crystal	case	functional	remark	result
aqueous-phase Si–O bond scission in the SiO2 cluster model Si(OSiH3)(OH)2-OSiH3 by HO2⁻ without O–O cleavage in the anion	plus 3 explicit H2O, etchant conc. 1 M, proceeding associatively	ωB97M-V/SMD//B3LYP-D4	this method missed its lab check	Gibbs energy barrier at 25 °C (largest rise from the reactants or any minimum reached first) 66.0 kJ/mol; log10 of the Eyring rate per bond in s⁻¹ (25 °C, 1 mol/L of etchant) 1.2; log10 of the second-order Eyring rate constant per bond in L mol⁻¹ s⁻¹ (25 °C, dilute limit) 4.2
HF attack on a B(OH)2-NHSiH3 cluster representing SiBN with B–N bond rupture in aqueous medium	3 additional explicit water molecules, 1 M etchant, associative pathway, not the lowest path found	r2SCAN-D4/SMD//B3LYP-D4	this method missed its lab check	Gibbs energy barrier at 25 °C (largest rise from the reactants or any minimum reached first) 69.1 kJ/mol